First-principles data

crystal	symmetry	case	method	remark	result
MgLaY	I4mm	(100) surface, 9.4 Å film	r2SCAN	-	DOS near E_F (about ±0.2 eV) 1.054 states/eV per atom
RbFeO6I	P312	(11-20) surface, 5.0 Å film	PBEsol	-	E_surf 0.72 J/m2
CuIrS2	-	(11-20) film, about 14 Å thick (on the ordered crystal's own axes), with Rh for the outermost Ir	r2SCAN	-	E_vac − E_VBM 5.45 eV
TaMn₅	Cmmm	-	r2SCAN	doubtful	mean atomic volume 13.2 Å³/atom
Ti3Ag2	I4/mmm	Pb substituting for Ag, 1 in 18	r2SCAN	-	unit cell dimension a 3.245 Å; lattice constant c 16.29 Å; ⟨d⟩ from the doped site to its 14 NNs 3.056 Å; change in cell volume per atom 1.148 %
HfTi6Sn4	R-3m	(10-11) surface, 14.3 Å film	HSE06	-	DOS near E_F (about ±0.2 eV) 0.623 states/eV per atom
V2Pt3	I4/mmm	(110) surface, 5.7 Å film	r2SCAN+SOC	doubtful: it includes the strain energy of another functional's geometry	E_surf 2.67 J/m2
TaCrGa	C2/m	-	MS-PBEl	-	DOS near E_F (about ±0.4 eV) 0.672 states/eV per atom
La4AuBr5	C2/m	Te substituting for Br (site 2 of 3), 1 in 15	HSEsol	-	DOS near E_F (about ±0.4 eV) 0.350 states/eV per atom
manganese aluminum	Pm-3m	Ag_Al, on 1 of 16 sublattice sites	HSE06	-	DOS near E_F (about ±0.4 eV) 0.322 states/eV per atom; spin polarization near E_F -48.24 %; net spin magnetic moment per cell 60.26 μ_B; largest atomic spin magnetic moment 4.001 μ_B
Na₃LiO₄	Cm	-	RPA@r2SCAN	doubtful: the cell and its end members may not have kept one structure	E_mix (ref. LiO and NaO, both C2/m) 37.92 meV/atom
Sc₃NiZn₂	Cmmm	(100) facet, 11.6 Å thick film	HISS	-	DOS near E_F (about ±0.2 eV) 0.537 states/eV per atom
RbTlI₂	R-3m	(10-10) facet, 4.3 Å thick film	optB88-vdW	-	calculated minimum direct band gap 1.622 eV
Cd₅Zn₃S₇Se	P3m1	Cl_S (site 5 of 7), on 1 of 21 sublattice sites	HSE06	-	calculated HOMO-LUMO gap 0.000 eV
Sc3Si5	P31m	Ge substituting for Si (6-fold site), 1 in 15	r2SCAN	-	unit cell dimension a 6.333 Å; lattice constant c 3.881 Å; ⟨d⟩ from the doped site to its 2 NNs 2.462 Å; change in cell volume per atom 0.872 %
CdInAsS	R3m	Cu substituting for Cd, 1 in 7	r2SCAN	-	calculated widest gap in the density of states around E_F 0.519 eV; calculated HOMO-LUMO gap 0.000 eV
HfTi₂Ga₂	P4/mbm	(100) facet, 3.6 Å thick film	r2SCAN	-	E_surf 2.20 J/m2
NaLi₂AcP₂	P-3m1	-	M05	-	calculated widest gap in the density of states around E_F 2.355 eV; calculated HOMO-LUMO gap 2.355 eV
TiMo₃Al₁₂	Cm	Nb_Mo (site 1 of 3), on 1 of 6 sublattice sites	r2SCAN	doubtful: the average over energy may be far from the value at the Fermi level itself, and can even change the other way	DOS near E_F (about ±0.4 eV) 0.361 states/eV per atom
Sc₆InGa	P4/mmm	Sn_Ga, on 1 of 4 sublattice sites	PET-MAD-S 1.6 (machine-learned potential)	-	substitutional energy -0.45 eV
In2Al2PSb3	P1	Te substituting for Sb (site 1 of 3), 1 in 12	LDA	-	substitutional energy 0.24 eV
Mg₄CdTe₅	R3m	neutral V_Te (site 2 of 5), supercell of 30 atoms	PBEsol	-	calculated widest gap in the density of states around E_F 1.386 eV; calculated HOMO-LUMO gap 1.386 eV
Ru₂NiAl₂	I4mm	neutral Ni_Al (14-fold site), 25-atom simulation cell, with respect to the elemental phases	PBEsol	-	formation enthalpy 1.44 eV
Sr2BiSbO2S3	Cm	-	SOGGA11	doubtful: it includes the strain energy of another functional's geometry	E_f -1.23 eV per atom